Calculated properties

Crystal; System; Functional; Remark; Result
hydroxylated monoclinic ZrO2(-111), with 4.5 bridging OH per nm²; "O atom (bonded to C; accepting an H bond from O; one of 5 alike) of intact adsorbed dicobalt hexacarbonyl tert-butylacetylene, coverage 0.75 per nm²"; r²SCAN ΔSCF on r²SCAN+rVV10 geometries; "its lab check passed, but had no case like this; at best metastable, as a reacted form is lower; less sure, as electrons probably drifted into a level that the hole pulls down"; "core-level O 1s binding energy (from the vacuum level of the adsorbate-free surface, calibrated to one measured line) 538.86 eV; core-level O 1s binding-energy shift (relative to the substrate's own line) 4.20 eV; final-state (screening) part of the O 1s shift (relative to the substrate's own line) 0.88 eV"
amorphous Ga-Zn-O with Ga:Zn = 1:1; "O atom (bonded to 2 Ga and 2 Zn; 3.47 Å from the defect) at an O vacancy holding two H (charge 0; as two H on metals; the missing O was bonded to 2 Ga and 1 Zn; nearest metals Ga at 1.8 Å, Ga at 1.9 Å, Zn at 2.4 Å, Zn at 2.6 Å and Ga at 3.4 Å)"; HSE06 on r²SCAN geometries; "such values missed their lab check; a learned potential made the glass; includes a lasting rearrangement of the glass; the sign means little, as η is near 1"; quadrupole coupling C_Q of ¹⁷O 3.15 MHz
H2* → 2 H* on NH-precovered Rh(111) (7.9 NH/nm²); slab area 1.01 × 10⁻¹⁴ cm² per cell; optB88-vdW//rev-vdW-DF2; not checked against measurements; reaction energy (each species adsorbed separately) 0.14 eV
Ni grain boundary diffusion along the Σ9 (221)[1-10] symmetric tilt boundary in fcc Al; -; RPBE; the same calculation in r2SCAN missed its lab check; "migration barrier of the pair of substitutional Ni and a vacancy on Al sites (along [1-10]) 0.53 eV; migration barrier of the pair of substitutional Ni and a vacancy on Al sites (along [11-4]) 0.64 eV; migration barrier of the Ni interstitial or interstitialcy (along [1-10]) 0.60 eV; migration barrier of the Ni interstitial or interstitialcy (along [11-4]) 1.19 eV"
bare NiAl(110) surface; ordered monolayer of the thiol C6H6S (R-SH → RS* + ½ H2, R = phenyl); rev-vdW-DF2; "not checked against measurements; a small difference, which magnifies errors"; reaction energy per added molecule (on going from 3.46 to 4.33 per nm², negative if favourable) -1.3 eV
bilayer of GaSe-type GaInSe2 (Se-Ga-In-Se from the bottom) with its upper layer shifted 5/6 of the cell's long diagonal from AbbA AccA stacking; sites lettered from the bottom, anions in capitals, AbbA BaaB is at 1/3; r²SCAN+rVV10; not checked against measurements; "energy relative to AbbA BaaB stacking 47.38 meV per unit cell; interlayer spacing between the facing atomic planes 3.612 Å; electrostatic potential step (vacuum above minus below) -471.6 mV"
subsurface interstitial P under the Pd(111) surface; 1.7 P atoms/nm², most stable site up to 2.15 Å deep; rev-vdW-DF2; -; "vibrational frequency of P in the fixed host (lowest of three modes) 355 cm⁻¹; vibrational frequency of P in the fixed host (middle of three modes) 359 cm⁻¹; vibrational frequency of P in the fixed host (highest of three modes) 430 cm⁻¹"
2H-molybdenum disulphide; titanium dopant on a molybdenum site (TiMo), net magnetization 0 μB (q = 0), 1 μB (q = -1); DFT-HSE06; -; "mass-weighted displacement ΔQ between the charge states (0/-1) 0.34 amu^½ Å; largest displacement of an atom between the charge states (0/-1) 0.01 Å"